{"compound": "SnGeSi5C", "space_group": "I-4", "method": "HSE06", "mean electron mass [electron masses]": 0.25}
{"compound": "In2TeSe", "space_group": "R-3m", "system": "neutral Se-on-In antisite, 28-atom cell, from the pure elements", "method": "PET-MAD-S 1.6 (machine-learned potential)", "defect formation energy [eV]": 1.21}
{"compound": "MnFe4Al3", "space_group": "P4/mmm", "system": "(110) surface plane, 7.9 Å thick layer", "method": "r2SCAN", "net moment [μB per atom]": 1.73}
{"compound": "ZrSe2 (zirconium diselenide)", "space_group": "C2/m", "method": "r2SCAN+D3(BJ)", "lattice constant a [Å]": 6.558, "lattice constant b [Å]": 3.795, "lattice constant c [Å]": 6.690}
{"compound": "Li5Y3", "space_group": "Amm2", "method": "HSE03", "remark": "doubtful", "density of states within about 0.4 eV of the Fermi level [states/eV per atom]": 0.919, "shear modulus (Hill average) [GPa]": 12.49, "Young's modulus (Hill average) [GPa]": 31.98, "highest zone-centre vibration of the computed cell [cm⁻¹]": 342.0, "Poisson's ratio (Hill average)": 0.281, "longitudinal speed of sound in a polycrystal [km/s]": 4.086}
{"compound": "Sc2I3", "space_group": "C2/m", "method": "PET-OMat-S+D3(BJ) (machine-learned potential)", "bulk modulus [GPa]": 19}
{"compound": "Ag2AlGaCl2Br6", "space_group": "P1", "method": "HSE06", "remark": "doubtful: the cell may not be fully relaxed", "density [g/cm³]": 3.413, "lattice constant a [Å]": 6.927, "lattice constant b [Å]": 7.043, "lattice constant c [Å]": 8.761}
{"compound": "HfSnTe4", "space_group": "P3m1", "system": "Bi_Te center (site 3 of 4), 1 of 16 replaced", "method": "HSE12s", "density of states within about 0.4 eV of the Fermi level [states/eV per atom]": 0.297}
{"compound": "Fe3Ni4Ga", "space_group": "I4/mmm", "system": "(100) surface plane, 5.3 Å thick layer", "method": "r2SCAN", "net moment [μB per atom]": 1.41}
{"compound": "ScCr2Ga4", "space_group": "I4/mmm", "system": "(101) surface plane, 3.9 Å thick layer", "method": "PBEsol", "net moment [μB per atom]": 0.00}
{"compound": "Fr2AgAuCl6", "space_group": "I4/mmm", "system": "(100) surface, 10.9 Å film", "method": "r2SCAN+rVV10", "electron affinity [eV]": 5.05}
{"compound": "Hf3Zr3NiBi2", "space_group": "P31m", "system": "neutral Zr vacancy, 27-atom cell", "method": "r2SCAN", "mean outward shift of the defect site's first shell of neighbours [Å]": -0.023, "largest shift of a host atom [Å]": 0.118}
{"compound": "TiNb7", "space_group": "I4/mmm", "system": "(100) surface, 4.6 Å film", "method": "AM05", "remark": "doubtful: it includes the strain energy of another functional's geometry", "surface energy [J/m²]": 2.36}
{"compound": "KLa2TaO6", "space_group": "R3", "system": "neutral Ta_La center (site 2 of 2), 30-atom simulation cell", "method": "PBEsol", "remark": "doubtful", "net spin moment of the cell [μB]": 0.500, "largest spin moment on one atom [μB]": 0.103}
{"compound": "ordered Hg0.2Zn0.8S0.6Te0.4", "space_group": "Cm", "method": "HSE06", "theoretical band gap [eV]": 1.56}
{"compound": "CsMg2Cd2As3", "space_group": "Pmmm", "system": "Ag substituting for Cd, 1 in 8", "method": "HSE06", "remark": "doubtful: it includes the strain energy of another functional's geometry", "substitution energy [eV]": 1.06}